- dissociative ionization of gaseous BH3(PH3) to BH3⁺ + PH3 + 2e⁻ by electron impact: B2GP-PLYP-D3(BJ)//ωB97X-D3(BJ) (remark: not checked against measurements) thermochemical threshold energy at 0 K 12.76 eV